Simulation summary

| compound | space group | system | functional | remark | formation energy at the VBM for charge state +1 [eV] |
|---|---|---|---|---|---|
| Rb3Pr3P4S16 | P-1 | Ba on Rb's site, site 2i at 0.23 0.42 0.65, in the growth that favours it most | r2SCAN+rVV10 with HSE06 band edges | further charges may be stable | -1.10 |